Computed values

Task: estimate the r²SCAN result for a lead dopant on a gallium site (11-fold site) in Ga4Mg7 (space group P-6m2, no. 187) (sublattice concentration 1/12).
Answer: lattice parameter along the a axis 8.947 Å, lattice parameter c 3.240 Å, average bond length at the dopant site (11 nearest neighbors) 3.045 Å and relative change in volume per atom 2.027 %

Q: What does r²SCAN give for ordered Zr0.5Ti0.5N (space group P4mm, no. 99)?
A: The lattice parameter along the a axis is 3.138 Å and the lattice parameter c is 17.75 Å.

Task: estimate the r²SCAN result for Sb substituting for P (next to 1 Nb and 5 Ta) in TaNbP2 (space group Pc) (1 in 16).
Answer: lattice parameter along the a axis 4.750 Å, unit cell dimension b 9.495 Å, lattice parameter c 6.210 Å, average bond length at the dopant site (6 nearest neighbors) 2.680 Å and relative change in volume per atom 2.088 %

Task: estimate the r²SCAN result for a cadmium dopant on a zinc site in MnO6Ti2Zn (space group R3, no. 146) (sublattice concentration 1/4).
Answer: lattice parameter along the a axis 5.124 Å, lattice parameter c 14.15 Å, average bond length at the dopant site (6 nearest neighbors) 2.265 Å and relative change in volume per atom 1.862 %

Task: estimate the r²SCAN result for AsGa6Sb5 (space group R3, no. 146).
Answer: lattice parameter along the a axis 7.388 Å and lattice parameter c 21.12 Å

Task: estimate the r²SCAN result for Ge2Ir3Sc3Si (space group P31m, no. 157).
Answer: lattice parameter along the a axis 6.638 Å and lattice parameter c 3.791 Å

Task: estimate the r²SCAN result for Ta2CrCo3 (space group R-3m).
Answer: lattice parameter along the a axis 4.806 Å and lattice parameter c 11.37 Å

Task: estimate the r²SCAN result for ordered InAs0.2Sb0.8 (space group I-4, no. 82).
Answer: lattice parameter along the a axis 10.22 Å, lattice parameter c 6.470 Å, density 5.583 g/cm³, mean nearest-neighbor separation 2.748 Å and shortest interatomic distance d_min 2.668 Å